First-principles data

| Compound | Case | Theory | Remark | Result |
|---|---|---|---|---|
| amorphous SiO2 surface with an OH density of 4.1 nm⁻² | reaction O-H* + O-NbF4* → (O)2NbF3* + HF (later ligand exchange; following O-H* + NbF5 → O-NbF4* + HF; the grafted Nb is bonded to one O and one OH of the surface), surface supercell of 1.45 nm² | r2SCAN+rVV10 | one patch of a glass that a learned potential made; the saddle may be that of another motion | d(H–F) at the TS (bond formed) 0.93 Å; d(O–H) at the TS (bond cleaved) 2.99 Å; d(Nb–F) at the TS (bond cleaved) 2.35 Å; lower bound on the TS imaginary frequency 213 cm^-1 |
| Ge(111) saturated with one H on every outermost Ge atom | reaction Ge-H* + WF6 → Ge-WF5* + HF (ligand exchange on a hydrogen-ended surface), surface supercell of 1.25 nm² | r2SCAN+rVV10 | - | d(H–F) at the TS (bond formed) 1.17 Å; d(W–Ge) at the TS (bond formed) 3.03 Å; d(Ge–H) at the TS (bond cleaved) 1.83 Å; d(W–F) at the TS (bond cleaved) 2.12 Å; lower bound on the TS imaginary frequency 791 cm^-1 |